Relaxed structures from a DFT study of F on C's site next to Ge on Si's site in SiC (P63mc); 4H polytype, on the C site with 4 Si at 1.88 to 1.90 Å and the Si site with 4 C at 1.89 to 1.90 Å

They can include metastable forms, forms that only their symmetry keeps from distorting, and reference structures, such as a clean host or a free molecule. Many lattices were held, and may come from another functional. Learned potentials proposed many of the starting structures, and made any amorphous part.

A supercell with the defect (79 C, 1 F, 1 Ge and 79 Si atoms, charge +3), relaxed in r2SCAN:
160
Lattice="-6.1558 10.6622 0 7.6948 -2.6655 -10.0772 -12.3116 -5.3311 0" pbc="T T T"
Si -0.013 -5.317 -10.063
Si -1.543 -2.667 -10.074
Si 7.689 -2.665 -10.075
Si 1.539 -2.643 -10.07
Si 4.624 -2.64 -10.073
Si -6.192 -0.029 -10.07
Si -3.077 -0.016 -10.06
Si 0.035 -0.026 -10.067
Si 3.089 0 -10.075
Si -7.744 2.653 -10.07
Si 1.587 2.652 -10.067
Si 4.621 2.659 -10.076
Si 0.014 5.344 -10.06
Si 3.072 5.329 -10.072
Si -4.902 2.511 -9.958
Si -1.251 2.512 -9.956
Si -3.076 5.529 -10.003
C -6.157 -5.331 -8.189
C -3.078 -5.331 -8.189
C -7.695 -2.665 -8.19
C -4.617 -2.663 -8.19
C -1.538 -2.664 -8.19
C 1.538 -2.666 -8.188
C 4.617 -2.667 -8.19
C -9.234 0 -8.187
C -6.16 0 -8.189
C -3.077 -0.001 -8.189
C 0.001 -0.002 -8.186
C 3.077 0 -8.19
C -10.774 2.666 -8.189
C -7.701 2.664 -8.188
C -4.615 2.669 -8.178
C -1.541 2.669 -8.178
C 1.544 2.665 -8.186
C -6.157 5.333 -8.189
C -3.077 5.327 -8.185
C 0.004 5.333 -8.186
Si -4.619 -6.22 -7.568
Si -6.159 -3.553 -7.568
Si -3.078 -3.553 -7.567
Si -0.004 -3.548 -7.553
Si -7.702 -0.895 -7.553
Si -4.621 -0.89 -7.564
Si -1.537 -0.895 -7.552
Si 1.544 -0.89 -7.551
Si 4.614 -0.887 -7.566
Si -9.244 1.774 -7.552
Si 3.086 1.774 -7.553
Si -7.699 4.442 -7.564
Si 0.003 7.115 -7.552
Si -6.191 1.759 -7.53
Si -3.078 1.756 -7.548
Si 0.035 1.759 -7.527
Si 1.545 4.444 -7.55
Si -4.632 4.458 -7.548
Si -1.522 4.459 -7.545
Si -3.078 7.131 -7.54
C -7.71 -6.228 -5.67
C -9.235 -3.554 -5.66
C -6.158 -3.552 -5.667
C -3.078 -3.551 -5.667
C -10.773 -0.888 -5.661
C -7.696 -0.888 -5.66
C -4.618 -0.87 -5.674
C -1.541 -0.888 -5.662
C 1.534 -0.889 -5.662
C -12.313 1.778 -5.661
C -9.235 1.778 -5.659
C -6.156 1.779 -5.655
C -3.077 1.782 -5.668
C -0.001 1.778 -5.653
C -10.774 4.443 -5.666
C -7.682 4.437 -5.67
C -4.614 4.442 -5.667
C -1.539 4.444 -5.666
C -6.157 7.108 -5.662
C -3.081 7.106 -5.659
Si -6.177 -5.341 -5.099
Si -4.619 -2.639 -5.099
Si -9.216 5.323 -5.098
Si -10.769 -2.661 -5.034
Si -7.701 -2.663 -5.043
Si -1.535 -2.663 -5.043
Si -12.308 0.001 -5.037
Si -9.236 0 -5.038
Si -6.161 0.001 -5.038
Si -3.073 0.006 -5.041
Si -0.001 -0.003 -5.034
Si 3.068 0.001 -5.041
Si -10.774 2.662 -5.043
Si -7.698 2.663 -5.038
Si -4.613 2.667 -5.036
Si -1.538 2.67 -5.034
Si -6.148 5.334 -5.042
Si -3.075 5.33 -5.036
Si -4.62 7.998 -5.037
Si -1.541 7.99 -5.04
C -9.247 -5.334 -3.151
C -4.617 -2.582 -3.176
C -12.311 0.001 -3.15
C -3.074 0.01 -3.152
C -4.614 2.665 -3.152
C -1.537 2.669 -3.151
C -12.383 5.292 -3.167
C -9.163 5.294 -3.167
C -6.143 5.328 -3.152
C -3.076 5.327 -3.152
C -10.773 -2.665 -3.148
C -7.696 -2.666 -3.145
C -9.234 0 -3.148
C -6.158 0.008 -3.15
C -0.004 -0.001 -3.149
C -13.858 2.658 -3.149
C -10.773 2.668 -3.143
C -7.689 2.661 -3.149
C -7.694 7.996 -3.146
C -4.619 7.995 -3.15
Ge -10.774 6.225 -2.842
Si -10.783 -4.441 -2.524
Si -7.731 -4.437 -2.535
Si -12.311 -1.776 -2.52
Si -9.241 -1.774 -2.519
Si -6.177 -1.754 -2.53
Si -3.055 -1.752 -2.531
Si -13.851 0.879 -2.525
Si -10.773 0.881 -2.52
Si -7.697 0.886 -2.526
Si -4.615 0.893 -2.522
Si -1.535 0.897 -2.522
Si -12.324 3.524 -2.535
Si -9.222 3.527 -2.535
Si -15.397 3.551 -2.524
Si -6.147 3.551 -2.524
Si -3.074 3.553 -2.52
Si -7.658 6.225 -2.535
Si -4.605 6.219 -2.524
Si -6.149 8.889 -2.519
C -10.781 -4.438 -0.628
C -12.309 -1.775 -0.625
C -9.232 -1.777 -0.624
C -6.157 -1.784 -0.63
C -13.846 0.885 -0.629
C -10.772 0.894 -0.624
C -7.698 0.884 -0.629
C -4.615 0.888 -0.626
C -1.537 0.89 -0.627
C -15.395 3.553 -0.626
C -12.301 3.558 -0.632
C -9.241 3.557 -0.631
C -6.15 3.552 -0.626
C -3.074 3.554 -0.626
C -13.859 6.227 -0.631
C -7.684 6.227 -0.631
C -4.608 6.223 -0.628
C -9.231 8.877 -0.631
C -6.157 8.885 -0.624
F -10.774 6.421 -0.493
Si -13.848 -2.662 -0.001
Si -10.777 -2.662 0
Si -12.31 -0.004 0
